DFT results

formula & space group & theory & remark & result \\
\hline
MnFe7N2 & I4/mmm & HSE06 & not the ground state & magnetic moment 2.4 μ_B/atom \\
ZrAgGe2 & No. 129 & MACE-MPA-0 (machine-learned potential) & - & elastic modulus C44 72.40 GPa; Hill-averaged Poisson ratio 0.267; aggregate compressional wave velocity V_P 5.249 km s⁻¹; S-wave velocity of the polycrystalline material 2.958 km s⁻¹; Debye temperature from elastic wave velocities 372.3 K \\